Computed values

At the detailed balance with unit sticking on optB88-vdW//rev-vdW-DF2 level, Ni(iPr-amd)2 adsorbed on Ni/Si-terminated NiSi(111) (iPr-amd: N,N'-diisopropylacetamidinate) (remark: the same calculation in rev-vdW-DF2 missed its lab check on binding energies) shows a lg(k_des/s⁻¹) at T = 200 °C of -18.2, a lg(k_des/s⁻¹) at T = 300 °C of -11.2 and a lg(k_des/s⁻¹) at T = 400 °C of -6.4.
According to PBEsol + Landauer transport, the Σ33 (714)[11-2] symmetric tilt grain boundary in bcc W (remark: the same calculation in r2SCAN missed its lab check) has a specific resistance of 1.24 fΩ m², an average electron reflection coefficient of 53.4 % and a Landauer conductance per unit area of 0.4306 ×10¹⁵ S/m².
According to transition-state theory on r2SCAN-D4//PBE0-D3(BJ), the gas-phase reaction Hf(MeCp)2Me(OMe) + NH3 → Hf(MeCp)2(NH2)(OMe) + CH4 (remark: not checked against measurements; the barrier from the reactants' complex may be much higher) has a base-10 logarithm of the per-molecule reaction rate in s⁻¹ at 200 °C and p(co-reactant) = 100 Pa of -8.4, a base-10 logarithm of the per-molecule reaction rate in s⁻¹ at 300 °C and p(co-reactant) = 100 Pa of -6.5 and a base-10 logarithm of the per-molecule reaction rate in s⁻¹ at 400 °C and p(co-reactant) = 100 Pa of -5.2.
According to ωB97M-V//r2SCAN+rVV10, Ta(NMe2)5 adsorbed on amorphous Si3N4 with 4.3 NH2 and 4.3 NH per nm² (coverage 0.86 per nm², intact) (remark: not checked against measurements; one small patch, and a learned potential made the glass; the surface is metastable, as it has a lower form) has an adsorption energy, defined as E(adsorbate/surface) − E(surface) − E(free adsorbate) of -1.21 eV.
According to PBEsol on HSE06 geometries, a N interstitial defect (Nᵢ) in hafnium zirconate (HfZrO₄) (Pc) (polar orthorhombic phase, Hf and Zr in alternate (001) planes, charge +2, spin 1/2, about C1 symmetry, nucleus: N with 2 O at 1.31 to 1.37 Å, 1 Zr at 2.16 Å and 1 Hf at 2.37 Å, part of the defect and with the most spin) has an isotropic part of the nitrogen-14 hyperfine tensor of 21.6 MHz, a dipolar hyperfine coupling T of ¹⁴N (A∥ = A_iso + 2T) of 31.1 MHz, a quadrupolar coupling constant CQ for nitrogen-14 of 4.73 MHz and a Voronoi spin population of the atom of 0.505 electrons.
At the r2SCAN-D4/SMD//B3LYP-D4 level, the aqueous oxidation of the Si-H bond of Si(OSiH3)2(SiH3)-H (a cluster model of silicon's native oxide) by H2O2 (3 further explicit waters, etchant at 1 mol/L, multistep oxidation) (remark: this method missed its lab check; in ωB97M-V/SMD it lies below a neighboring minimum, so is no barrier from that side) shows an activation free energy ΔG‡ from the isolated reactants to TS1 at 25 °C (H transfer with formation of the Si-O bond) of 49.6 kJ mol⁻¹.
According to CCSD(T)//ωB97X-D3(BJ), gaseous LaF2 (name: lanthanum difluoride) (remark: not checked against measurements; the ion may have a lower form) has an EA_adiab of 1.09 eV and an anion vertical detachment energy of 1.21 eV.
According to transition-state theory on ωB97M-V//r2SCAN+rVV10, the reaction O-[C6H15Si]* + HfCp(NMe2)3 → O-Hf(C5H5)(NMe2)2* + [C6H15Si]NMe2 (HfCp(NMe2)3 = (cyclopentadienyl)tris(dimethylamido)hafnium) at a full inhibitor layer of butyl(dimethylamino)dimethylsilane (bound by SiMe2(nBu)(NMe2) + H* → SiC6H15* + C2H7N; 2.1 per nm²), less one molecule per cell, on a-SiO₂ (4.1 OH/nm²) (1.45 nm² cell, gas at 10 Pa) (remark: not checked against measurements; from a constrained structure, not a true saddle; one patch of a glass that a learned potential made; the slab has a lower form; with estimated vibrations) has a lg(k/s⁻¹) for the reaction starting from the adsorbed state, 250 °C of -3.6.
According to ωB97X-D3(BJ), gaseous [(InBr3)2]⁻ (doublet, anion of: indium tribromide dimer) has a zero-point vibrational energy of 0.130 eV, a lowest harmonic frequency of 3 1/cm and a highest harmonic vibrational frequency of 272 1/cm.
At the r2SCAN-D4//ωB97X-D3(BJ) level, gaseous Fe(CO)4(SMe2) (name: tetracarbonyl(dimethyl sulfide)iron) (remark: not checked against measurements; the double hybrid and the other functionals disagree) shows an ionisation energy (vertical) of 7.70 eV, an ionization energy (adiabatic) of 7.13 eV and an AEA (anion consists of loosely bound fragments) of 1.44 eV.
According to r2SCAN, B on Be's site next to a vacancy of Be in wurtzite BeO (P63mc) (charge +1, C1 symmetry, local vibrational mode: the only one, mainly a stretch of O-B) (remark: its lab check passed, but had no case like this; may lie within the host's longitudinal optical band) has a harmonic vibrational frequency of 1120 1/cm, an ω_harm (defect B: ¹¹B → ¹⁰B) of 1151 1/cm and a harmonic vibrational frequency with ¹⁸O substituted for ¹⁶O at an O site 1.43 Å from the defect B atom of 1110 1/cm.
At the r2SCAN level, an Os dopant on a Ga site (OsGa) in monoclinic gallium sesquioxide (in its lowest form at each charge) (remark: the supercell may bias an open shell's anisotropy; not checked against measurements) shows a strain derivative of the formation energy in charge state 0 under tensile biaxial strain in the (001) plane of -96 meV/% and a dE_f/dε (uniaxial stress ∥ [100], tensile ε > 0, q = 0) of -10 meV/%.
At the LAK on r2SCAN geometries level, an O atom (neighbours Ga at 1.89 Å (which has 3 O), Ga at 1.96 Å (4 O), Ga at 2.06 Å (4 O), Zn at 2.19 Å (5 O); 5.29 Å from the defect) at an O vacancy holding one H (charge 0; as H on metal; the missing O was bonded to 2 Ga and 2 Zn; nearest metals Zn at 1.8 Å, Ga at 1.9 Å, Zn at 2.2 Å, Ga at 2.3 Å and Ga at 3.2 Å) in Ga-Zn-O in the amorphous phase (Ga:Zn at. ratio 5:1) (remark: a learned potential made the glass; this form is never the stable one in HSE06) shows a local s spin magnetization inside the PAW sphere of 0.006 electrons and an on-site p spin magnetisation within the PAW radius of 0.067 electrons.
According to r2SCAN, an In atom (bonded to 5 O; to 6 O without the defect; 2.52 Å from the defect) at an O vacancy (charge +2; the missing O was bonded to 2 In, 1 Ga and 1 Zn; nearest metals Zn at 2.2 Å, In at 2.5 Å, In at 2.6 Å, Ga at 3.0 Å and Ga at 3.3 Å) in amorphous InGaZnO4 of low density (5.53 g/cm³) (remark: not checked against measurements; a learned potential made the glass; includes a lasting rearrangement of the glass; without the cell's charged background, about 0.2 eV higher per unit of positive charge; with the core hole its sign may differ) has an In 1s BE shift (initial state only) vs. mean In BE of the defect-free film of 0.28 eV and an In 1s binding energy shift in the initial-state approximation, relative to the same atom without the defect of 0.11 eV.
According to HISS, V_O near an interface of HfO₂/SiO₂/Si(001) (1.6 Å into the amorphous HfO2 from interface 2, the first interface of SiO2 with HfO2, at a site bonded to 3 Hf, Fermi level at the VBM of Si, against O2 molecules) (remark: one site in one model; the defect moves or rebonds away from this site; a lower structure may be missing; not checked against measurements) has a formation energy, charge state +2 of 2.43 eV.
At the optB88-vdW//rev-vdW-DF2 level, Ru(C₂H₅)* dissociation to Ru(C₂H₄)* + H* at the (101̄1) surface of ruthenium (remark: the same calculation in rev-vdW-DF2 missed its lab check; the barrier may be too low, as DFT didn't follow the whole path) shows an activation energy from the adsorbed reactant of 0.37 eV.
At the r2SCAN + dilute-defect thermodynamics level, a Lu self-interstitial (Luᵢ) in Al2 Lu1 (Fd3̄m) (in an open site, not as a dumbbell, lowest such form found) (remark: not checked against measurements) shows an E_f^eff (300 °C, stoichiometric) of 6.36 eV, an apparent defect formation energy at 300 °C, 0.2 at.% excess Al of 7.50 eV and an apparent defect formation energy at 300 °C, 0.2 at.% excess Lu of 5.22 eV.
At the RPBE level, Cu self-diffusion along the coincidence interface of Cu(111) with Mo(110) (matched at 10:8 surface cells, rotated by 5.3°, Mo strained by 0.3% and -1.7%) (remark: the same calculation in r2SCAN missed its lab check; an idealized interface) shows a Q = E_f + Em along [1̄01] (E_f = 0 if no defect must form) of 1.37 eV, a Q = E_f + Em along [12̄1] (E_f = 0 if no defect must form) of 1.54 eV and a change in diffusion activation energy from bulk to boundary (direction of lowest activation energy) of -0.32 eV.
According to PBE0-D3(BJ) on r2SCAN+rVV10 geometries, the reaction Si-H + HBr → Si-Br + H2 of one molecule with one Si-H bond in a-SiN:H with 20 at.% H (Si₄₄N₆₂H₂₆ model) (at one 1.47 Å bond picked as typical, with the attacked Si bonded to 1 H and 3 N, and the leaving H to 1 Si) (remark: the glass is a bond-switching model) has a calculated Eg (Γ point, unreacted cell without the molecule) of 6.01 eV, a calculated Eg (supercell, Γ, pre-reaction complex) of 5.65 eV and a calculated cell bandgap at the Γ point after the reaction of 5.86 eV.
According to PBE0-D3(BJ)//ωB97X-D3(BJ), the gas-phase ion-pair formation e⁻ + iPr-fmd → CH3CHNCHNCH(CH3)2⁺ + CH3⁻ + e⁻ (parent molecule: the neutral radical of the N,N'-diisopropylformamidinato ligand) (remark: not checked against measurements) has a minimum energy thermochemically required for the reaction at 0 K of 9.47 eV.
At the HSE06 on r2SCAN+rVV10 geometries level, the polar Pca2₁ phase of Hf₀.₅Zr₀.₅O₂ with 3.12 cat.% Te (stress-free, one quasi-random Zr16Hf15TeO64 cell, lowest unconstrained path found for polarization reversal in 32 formula units) (remark: not checked against measurements) shows a ferroelectric switching barrier of 68.5 meV per formula unit.
According to B2GP-PLYP-D3(BJ)//ωB97X-D3(BJ), dissociative electron ionisation of an isolated MnBr(CO) molecule into MnBr⁺, neutral CO and 2 outgoing electrons (remark: not checked against measurements; spin-contaminated) has a minimum energy thermochemically required for the reaction at 0 K of 8.03 eV.
According to RPBE//r2SCAN+rVV10, the ligand transfer F* + Zn(CH3)2 → CH3* + ZnF(CH3), which hands CH3 to a top Al atom (originally bonded to 3 O and 3 F) on fluorinated alpha-Al₂O₃(0001), 15.3 F/nm² (1.37 nm² cell) (remark: r2SCAN+rVV10 missed its lab check on barriers; a surface atom is also pulled from its site) has an energy barrier from the adsorbed state of 1.85 eV, an ETS − E_separated reactants of 2.02 eV and a reverse barrier height referenced to the adsorbed products of 0.50 eV.
At the HSE06 on r2SCAN geometries level, a Zn atom (bonded to 4 O; 2.96 Å from the defect) at interstitial H (charge +1; as a hydroxyl; nearest metals Zn at 2.5 Å, In at 2.5 Å, Ga at 2.6 Å, Zn at 2.7 Å and Zn at 3.0 Å) in amorphous In-Ga-Zn oxide (In:Ga:Zn = 5:1:6) (remark: such values missed their lab check; a learned potential made the glass; includes a lasting rearrangement of the glass) shows a ⁶⁷Zn quadrupole coupling constant (C_Q) of 21.6 MHz.
According to r2SCAN+rVV10, H2 adsorbed on a-Ta₂O₅ (4.7 OH nm⁻²) with coadsorbed MoCl₄* + Cl* from MoCl₅ (one surface O abstracted by Mo in the relaxed structure) (1.27 nm² cell) (remark: one patch of a glass that a learned potential made; the precursor's own reaction is doubtful; the reference surface relaxed to a lower form; the slab has a lower form) has a minimum interatomic distance between H of the adsorbed molecule and Cl of the substrate surface of 3.12 Å and a net Bader charge of the adsorbed molecule of 0.00 e.
At the r2SCAN + a Boltzmann size-effect model level, B19 WIr ((011) top surface, current along [100], single crystal with fully diffuse surfaces) (remark: not checked against measurements; its bulk resistivity comes from a calculation that missed its lab check) shows a 295 K resistivity of a 5 nm-thick film of 18.3 micro-ohm cm, a 295 K resistivity of a 10 nm-thick film of 15.2 micro-ohm cm and a 295 K resistivity of a 20 nm-thick film of 13.4 micro-ohm cm.
According to DD-PBE0, the F_O defect in a-Ga-Zn-O (Ga/Zn = 1/2) (at an O site originally bonded to Ga at 1.86 Å, Ga at 1.87 Å, Zn at 2.00 Å, Fermi level at the conduction band minimum, against ½F2 and ½O2) (remark: a learned potential made the glass; not checked against measurements; one site in one model) has a formation energy of the defect in the +1 charge state of 0.33 eV.
According to r2SCAN, substitutional Ru at the Al site of the Σ5 (310)[001] symmetric tilt grain boundary in CsCl-type RhAl (substituting on the most compressed Al site, one solute atom per 0.84 nm²) (remark: not checked against measurements; a lower, rearranged form isn't counted) has an energy change on moving the solute from a substitutional site in bulk RhAl to the segregation site of -0.01 eV.
According to PBEsol with a finer k-mesh on r2SCAN+rVV10 geometries, a short-circuited Mo(110)/wurtzite Al₀.₇₅Sc₀.₂₅N(0001)/Mo(110) capacitor (8 cation planes thick, ordered alloy with zigzag chains of the rarer cation, bcc Mo strained to fit the film, abrupt single-domain model) (remark: the same calculation in HSE06 missed its lab check; the electrode is strained by up to 6.3%) has a φBn at the interface where P points from the electrode into the film of 1.20 eV, a φBn at the interface where P points from the film into the electrode of 1.92 eV, a p-type Schottky barrier with polarisation pointing away from the interface of 2.46 eV and a hole injection barrier at the electrode to which the polarization points of 1.74 eV.
At the r2SCAN+rVV10//rev-vdW-DF2 level, dissociation of adsorbed CH₃CH₂C into CH₃CHC* and H* on Al-terminated RuAl(100) (remark: the same calculation in rev-vdW-DF2 missed its lab check) shows an activation energy from the adsorbed reactant of 0.64 eV.
According to r2SCAN+rVV10//rev-vdW-DF2, the surface reaction SiH₃N(C(CH₃)(NCH₃))(CH₃)(ads) → Me-amd(ads) + SiH₃(ads) on δ-Ni₂Si(100) (Ni termination, b < a < c) (Me-amd: N,N'-dimethylacetamidinate) (remark: not checked against measurements) has a ΔrE for separately adsorbed species of -0.54 eV.
At the optB88-vdW//rev-vdW-DF2 level, BI₃* → BI₂* + I* on Mo(110) already carrying 23.2 × 10¹⁴ B adatoms/cm² (1.12 nm² cell) (remark: the same calculation in rev-vdW-DF2 missed its lab check on clean surfaces' barriers) shows an Ea,rev (from separately adsorbed products) of 0.70 eV and a transition-state energy relative to the gas-phase reactant of -1.62 eV.